DFT results

IrCoCuAl₃ (P4mm), neutral Co_Al defect (next to 6 Al, 4 Co and 4 Ir), 24-atom host supercell
functional: DFT (r2SCAN)
electronic density of states near the Fermi level (within about 0.4 eV): 0.277 states/eV per atom
spin polarization near the Fermi level: -16.69 %
largest on-site spin moment: 2.044 Bohr magnetons

In₆Se₃TeS₂ (Cm)
functional: r2SCAN+rVV10
computed Eg: 0.97 eV